We ran r²SCAN on KZnPO4 (Pna21) and found that its powder d is 0.59 pm/V, its largest d with pump and harmonic polarised alike is 0.88 pm/V and its Miller ratio is 0.177 pm/V.

When MoSe2 (P-6m2) is calculated with r²SCAN, the powder d is 3.08 pm/V, the largest d with pump and harmonic polarised alike is 4.46 pm/V and the Miller ratio is 0.003 pm/V.

When Ba3B6O11(OH)2 (Pc) is calculated with r²SCAN, the powder d is 0.41 pm/V, the largest d with pump and harmonic polarised alike is 0.76 pm/V and the Miller ratio is 0.067 pm/V.

When chalcopyrite LiGaTe2 (I-42d) is calculated with r²SCAN, the powder d is 40.9 pm/V, the largest d with pump and harmonic polarised alike is 55.8 pm/V and the Miller ratio is 0.225 pm/V.

We ran r²SCAN on Ag2Nb4O11 (Cc) and found that its powder d is 9.49 pm/V, its largest d with pump and harmonic polarised alike is 19.7 pm/V and its Miller ratio is 0.072 pm/V.

We ran r²SCAN on shimazakiite-4O (Ca2B2O5) and found that its powder d is 0.07 pm/V, its largest d with pump and harmonic polarised alike is 0.09 pm/V and its Miller ratio is 0.012 pm/V.

When IrPS (P213) is calculated with r²SCAN, the powder d is 1.53 pm/V, the largest d with pump and harmonic polarised alike is 2.09 pm/V, the refractive index is 3.608 and the Miller ratio is 0.001 pm/V.

When Pb4ZrTi3O12 (I4mm) is calculated with r²SCAN, the powder d is 15.3 pm/V, the largest d with pump and harmonic polarised alike is 18.0 pm/V and the Miller ratio is 0.128 pm/V.

We ran r²SCAN on Mg4CdS5 (I-4m2) and found that its powder d is 2.76 pm/V, its largest d with pump and harmonic polarised alike is 3.78 pm/V and its Miller ratio is 0.097 pm/V.

When Li3AlGeO5 (Pna21) is calculated with r²SCAN, the powder d is 0.31 pm/V, the largest d with pump and harmonic polarised alike is 0.71 pm/V and the Miller ratio is 0.057 pm/V.

We ran r²SCAN on Lu3AlO6 (Cmc21) and found that its powder d is 0.51 pm/V, its largest d with pump and harmonic polarised alike is 0.89 pm/V and its Miller ratio is 0.024 pm/V.

We ran r²SCAN on Au2B2SeS3 (C2) and found that its powder d is 33.4 pm/V, its largest d with pump and harmonic polarised alike is 58.5 pm/V and its Miller ratio is 0.056 pm/V.